LaNi2Sn2(101) (No. 129) (La termination above NiSn) was studied in r2SCAN meta-GGA, where its directionally averaged tensile surface stress equals 1.5 N/m.
Sr2CoF6(10-2) (No. 14) (F termination above F and Sr) was studied in r2SCAN+U, where its directionally averaged tensile surface stress equals -0.4 N/m.
Pd6Te(10-11) (No. 166) (half a plane of Te termination above Pd) was studied in r2SCAN meta-GGA, where its directionally averaged tensile surface stress equals 1.7 N/m.
Within r2SCAN meta-GGA, BaPdIn2(010) (No. 63) (Ba termination above 2 In) is found to have a directionally averaged tensile surface stress of 0.3 N/m.
Within r2SCAN meta-GGA, CoSn2(110) (No. 140) (half a plane of Sn termination above Sn) is found to have a directionally averaged tensile surface stress of 1.5 N/m.
The (110) surface plane of isoferroplatinum (FePt3) (half a plane of FePt termination above 2 Pt) was studied in r2SCAN meta-GGA, where its directionally averaged tensile surface stress equals 2.9 N/m.
Rh4Zn2AlSn(001) (No. 123) (half a plane of ZnSn termination above 2 Rh) was studied in r2SCAN meta-GGA, where its directionally averaged tensile surface stress equals 2.7 N/m.
AgSn2TeS3(01-15) (No. 166) (half a plane of Sn termination above 2 S) was studied in r2SCAN+rVV10, where its directionally averaged tensile surface stress equals 0.1 N/m.
Within r2SCAN meta-GGA, Cu2Al3(11-20) (No. 164) (Cu2Al3 termination above Cu2Al3) is found to have a directionally averaged tensile surface stress of 3.4 N/m.
Within r2SCAN meta-GGA, the (10-10) surface of LaPdIn (P-62m) (ending in La over Pd) is found to have a directionally averaged tensile surface stress of 1.0 N/m.
Within r2SCAN meta-GGA, the (10-11) surface of ScRe2 (P63/mmc) (ending in half a plane of Re over ScRe) is found to have a directionally averaged tensile surface stress of 2.7 N/m.
Within r2SCAN meta-GGA, BaPd4B(100) (No. 62) (Ba termination above 2 Pd) is found to have a directionally averaged tensile surface stress of 1.1 N/m.
YbCuSi(10-10) (No. 194) (half a plane of CuSi termination above half a plane of CuSi and 2 Yb) was studied in r2SCAN meta-GGA, where its directionally averaged tensile surface stress equals 0.7 N/m.
Within r2SCAN+rVV10, HgCdS2(100) (No. 31) (HgCdS2 termination above HgCdS2) is found to have a directionally averaged tensile surface stress of 0.2 N/m.
The (11-20) surface of Ca3Au4 (R-3) (ending in half a plane of Au over Ca) was studied in r2SCAN meta-GGA, where its directionally averaged tensile surface stress equals 0.3 N/m.
Sr3Au4Sn4(114) (No. 71) (Au termination above Au and Sn) was studied in r2SCAN meta-GGA, where its directionally averaged tensile surface stress equals 0.5 N/m.
Within r2SCAN meta-GGA, Sr2RhO4(001) (No. 142) (O termination above Sr) is found to have a directionally averaged tensile surface stress of 1.7 N/m.
Within r2SCAN meta-GGA, SrCu4As2(0001) (No. 166) (Cu termination above Cu and As) is found to have a directionally averaged tensile surface stress of -0.6 N/m.
Within r2SCAN meta-GGA, the (11-20) surface of AuAlS2 (P63/mmc) (ending in AuAlS2 over AuAlS2) is found to have a directionally averaged tensile surface stress of 0.6 N/m.
Within r2SCAN+rVV10, the (101) surface of alpha-SnSe (Pnma) (ending in half a plane of Sn over Sn) is found to have a directionally averaged tensile surface stress of 0.6 N/m.
Within r2SCAN meta-GGA, K2IrF6(0001) (No. 164) (K termination above 3 F) is found to have a directionally averaged tensile surface stress of 0.0 N/m.
Within r2SCAN+U, the (010) surface of CeNbO4 (C2/c) (ending in 2 O over Ce) is found to have a directionally averaged tensile surface stress of 1.2 N/m.
Within r2SCAN meta-GGA, the (10-10) surface of CaCuSb (P63/mmc) (ending in Cu (out of CuSb) over Sb (out of CuSb) and 2 Ca) is found to have a directionally averaged tensile surface stress of -0.3 N/m.
BaOs2P2(101) (No. 139) (P termination above Os) was studied in r2SCAN meta-GGA, where its directionally averaged tensile surface stress equals 1.0 N/m.
Within r2SCAN+rVV10, BiPS4(101) (No. 73) (BiS4 termination above S) is found to have a directionally averaged tensile surface stress of 0.0 N/m.
Within r2SCAN+rVV10, BaAg2Te2(001) (No. 62) (BaTe termination above Ag) is found to have a directionally averaged tensile surface stress of -0.7 N/m.
Co3Ga(010) (No. 59) (half a plane of Co termination above CoGa) was studied in r2SCAN meta-GGA, where its directionally averaged tensile surface stress equals 2.0 N/m.
Within r2SCAN meta-GGA, TaWB(010) (No. 63) (B termination above Ta) is found to have a directionally averaged tensile surface stress of 3.4 N/m.
Within r2SCAN meta-GGA, YAgW2O8(110) (No. 12) (O termination above O and YAgO2) is found to have a directionally averaged tensile surface stress of 0.5 N/m.
Ca2Fe2Ge2C(20-1) (No. 12) (Ge termination above Fe) was studied in r2SCAN meta-GGA, where its directionally averaged tensile surface stress equals 0.4 N/m.
Within r2SCAN+rVV10, Rb3BP2(11-1) (No. 15) (Rb termination above P) is found to have a directionally averaged tensile surface stress of 0.2 N/m.
Within r2SCAN+rVV10, Sr7Bi3O2(103) (No. 139) (half a plane of Bi termination above Sr) is found to have a directionally averaged tensile surface stress of 0.8 N/m.